DFT results

crystal; system; functional; remark; result
unsupported 5-cation-layer Hf₀.₅Zr₀.₅O₂ (111) slab cleaved from the centrosymmetric orthorhombic Pbcn phase; indexed using lattice parameters 4.9, 5.7 and 5.2 Å, alternating planes of hafnium and zirconium, uptake of 2 H₂O per 48 Å² cell on each face; r2SCAN+rVV10; "this method missed its lab check; it may have no barrier to the lower form; only metastable"; surface energy (mean of both faces, relative to the crystal and free H2O at 0 K) 0.35 J/m²
antipolar Pbca ZrO₂ (001) slab in vacuum (6 cation layers); hkl relative to a 10.1 Å × 5.3 Å × 5.1 Å cell, unpassivated; PBEsol on r2SCAN+rVV10 geometries; "not checked against measurements; it may have no barrier to the lower form; only metastable"; "surface energy (mean of both faces) 1.68 J/m²; energy relative to the bulk monoclinic (P21/c) phase 504.6 meV per cation; magnitude of the difference between its faces' vacuum levels 0.00 eV"